Computed values

[r2SCAN] TiAl (P4/mmm), free-standing 1.71 nm diameter [110] nanowire, indices of the four-atom cell, 40 atoms per repeat, as Al20Ti20, 300 K, current along the wire, by projection on atomic spheres (remark: magnetic here, unlike the bulk, perhaps spuriously): G_undercoordinated/G_total (ballistic) = 50.0 %
[r2SCAN] PtSi (Pnma), free-standing 1.79 nm thick (001) film, 24 atomic layers, both faces Si-terminated and cut 0.66 Å above the next Pt layer, 300 K, current along [010], by projection on atomic spheres: G_layer/G_total (ballistic, layer 1 from the top, Si) = 4.2 %, G_layer/G_total (ballistic, layer 2 from the top, Pt) = 7.7 %, G_layer/G_total (ballistic, layer 3 from the top, Pt) = 6.3 %, G_layer/G_total (ballistic, layer 4 from the top, Si) = 1.9 %, G_layer/G_total (ballistic, layer 5 from the top, Si) = 1.6 %, G_layer/G_total (ballistic, layer 6 from the top, Pt) = 6.1 %
[r2SCAN] OsAl (Pm-3m), free-standing 1.91 nm thick (110) film, 9 atomic layers, 300 K, current along [001], by projection on atomic spheres: relative contribution of atomic layer 1 from the top (aluminum and osmium) to the ballistic conductance = 13.6 %, relative contribution of atomic layer 2 from the top (aluminum and osmium) to the ballistic conductance = 11.7 %, relative contribution of atomic layer 3 from the top (aluminum and osmium) to the ballistic conductance = 9.0 %, relative contribution of atomic layer 4 from the top (aluminum and osmium) to the ballistic conductance = 10.2 %, relative contribution of atomic layer 5 from the top (aluminum and osmium) to the ballistic conductance = 11.0 %
[r2SCAN] AlSc (Pm-3m), free-standing [111] nanowire (d = 1 nm), periodic Al12Sc12 cell of 24 atoms, current parallel to the wire at 300 K, weighted by atomic-sphere projections (remark: partly reconstructed from the ideal cut; magnetic here, unlike the bulk, perhaps spuriously; gapped, so only thermal carriers conduct and the value is very unsure): G_undercoordinated/G_total (ballistic) = 76.0 %